First-principles data

zircon-type LaVO₄; r2SCAN; static relative permittivity: 12.0
Ca₇MgPt₂₄O₄₈ (Cmmm); r2SCAN; static relative permittivity: 15.0
gamma-TaON; r2SCAN; static relative permittivity: 35.1
ordered Ba₀.₅Ca₀.₅O₂ (P1̄); r2SCAN; static relative permittivity: 13.7